Calculated properties

[r²SCAN] TcReTi (space group P3m1): density = 12.48 g/cm³, energy above competing phases = 43 meV/atom, cohesive energy = 6.58 eV/atom, states at Fermi level = 0.34 per eV per atom
[r²SCAN] FeWP (space group Pnma) (remark: the magnetic order is undecided): net moment = 0.0 μB/atom